DFT results

Formula; Symmetry; Theory; Remark; Highest phonon wavenumber at q = 0 (without LO–TO splitting) [1/cm]
tetragonal Cd₂HgSe₃; I4̄m2; revPBE; without LO-TO splitting; 167